| formula | symmetry | system | functional | minimum principal value of the onsite force-constant tensor Φii of the beryllium atom [eV/Å²] | intermediate principal value of the onsite force-constant tensor Φii of the beryllium atom [eV/Å²] | on-site IFC of Be (stiffest axis) [eV/Å²] |
|---|---|---|---|---|---|---|
| ZnInGaO4 | R3m | Be on Ga's site, ordered model, charge +1 | r²SCAN | 9.6 | 12.7 | 15.4 |